Compound & Space group & System & Method & Remark & ΔE$_{f}$ [eV] \\
\hline
orthorhombic BaCl$_{4}$Zn & Pbcn & neutral Ba vacancy, 24-atom cell, from the pure elements & PET-OMat-S (machine-learned potential) & - & 9.91 \\
monoclinic Sb$_{5}$Ti$_{10}$V & C2 & neutral vanadium-on-Sb antisite defect (next to 10 Ti), 32-atom cell, from the pure elements & LDA & doubtful: it includes the strain energy of another functional's geometry & 2.54 \\
trigonal AgF$_{6}$Pt & P-31c & neutral Ag vacancy, 48-atom cell, from the pure elements & PBEsol & - & 2.07 \\
triclinic La$_{8}$Pt$_{2}$Ru$_{3}$ & P-1 & neutral Ru vacancy (7-fold site), 26-atom cell, from the pure elements & PBEsol & - & 0.67 \\
tetragonal CuGaSe$_{4}$Sn & I-4 & neutral Cu-on-Ga antisite defect, 35-atom cell, from the pure elements & LDA & doubtful: it includes the strain energy of another functional's geometry & 1.72 \\
monoclinic ordered MoVSe$_{3.5}$Te$_{0.5}$ & Cm & neutral Se vacancy (site 6 of 7), 24-atom cell, from the pure elements & vdW-DF2 & doubtful: it includes the strain energy of another functional's geometry & 1.63 \\
tetragonal AgGa$_{6}$Sn & P4/mmm & neutral Ga vacancy (next to 2 Ag, 8 Ga and 2 Sn), 32-atom cell, from the pure elements & HSE06 & doubtful: it includes the strain energy of another functional's geometry & 0.18 \\
tetragonal Ba$_{7}$BiO$_{2}$Sb$_{2}$ & I4/mmm & neutral O vacancy, 24-atom cell, from the pure elements & optPBE-vdW & doubtful: it includes the strain energy of another functional's geometry & 6.76 \\
rhombohedral In$_{7}$N$_{2}$P$_{2}$Sb$_{3}$ & R3m & neutral In vacancy (site 1 of 7), 42-atom cell, from the pure elements & PBEsol & - & -0.43 \\
LiSnS2 & R-3m & neutral Li interstitial, 28-atom cell, from the pure elements & PET-MAD-S 1.6 (machine-learned potential) & - & -1.66 \\
rhombohedral La$_{2}$O$_{6}$RuSr & R-3 & neutral La vacancy, 30-atom cell, from the pure elements & PBEsol & - & 6.89 \\
cubic AlCo$_{2}$Mo & Fm-3m & neutral Co-on-Mo antisite defect, 32-atom cell, from the pure elements & PET-OMat-S (machine-learned potential) & - & -0.08 \\
monoclinic Al$_{2}$B$_{5}$N$_{7}$ & Cm & neutral N vacancy (site 1 of 4), 70-atom cell, from the pure elements & MACE-MPA-0 (machine-learned potential) & doubtful: it includes the strain energy of another functional's geometry & 4.34 \\
GeSi11 & R3 & neutral Si vacancy (site 3 of 7), 48-atom cell, Si-rich & mBEEF & doubtful: it includes the strain energy of another functional's geometry & 4.39 \\
monoclinic F$_{4}$MgO$_{4}$V$_{3}$ & Pm & neutral vanadium vacancy (next to 6 O), 24-atom cell, from the pure elements & TPSS & doubtful: it includes the strain energy of another functional's geometry & 3.65 \\
orthorhombic Ge$_{3}$In$_{2}$N$_{8}$Zn$_{3}$ & Cmm2 & neutral In vacancy (site 1 of 2), 32-atom cell, from the pure elements & r2SCAN & doubtful: the cell, or its vacuum, may be too small for this result & 3.54 \\
tetragonal CaPd$_{3}$Sb$_{4}$Sr$_{2}$ & P-4m2 & neutral Sb-on-Pd antisite defect (5-fold site), 30-atom cell, from the pure elements & MACE-MPA-0 (machine-learned potential) & - & 1.93 \\
orthorhombic ordered Ga$_{0.75}$Al$_{0.25}$P$_{0.25}$Sb$_{0.75}$ & Pmm2 & neutral P vacancy, 32-atom cell, from the pure elements & r2SCAN & doubtful & 3.51 \\
CaMg6VO8 & P4/mmm & neutral Mg vacancy (site 2 of 3), 32-atom cell, from the pure elements & r2SCAN-L & doubtful: it includes the strain energy of another functional's geometry & 2.77 \\
tetragonal Ir$_{9}$Ta$_{2}$Zr & P4/mmm & neutral Ir vacancy (site 4 of 4), 24-atom cell, from the pure elements & BEEF-vdW & - & 3.04 \\
monoclinic Fe$_{2}$Ni$_{3}$Pt$_{4}$ & C2/m & neutral Ni vacancy (next to 4 Fe and 8 Pt), 36-atom cell, from the pure elements & r2SCAN & - & 1.00 \\
tetragonal FSeY & P4/nmm & neutral Y vacancy, 24-atom cell, from the pure elements & SevenNet-l3i5 (machine-learned potential) & - & 6.32 \\
CsRhSe2 & R3m & neutral Cs vacancy, 28-atom cell, from the pure elements & LDA & doubtful: it includes the strain energy of another functional's geometry & 1.72 \\
trigonal IrMg$_{6}$Pd$_{2}$ & P-3m1 & neutral Mg vacancy (next to 1 Ir, 3 Mg and 3 Pd), 36-atom cell, from the pure elements & MS0 & doubtful: it includes the strain energy of another functional's geometry & 0.59 \\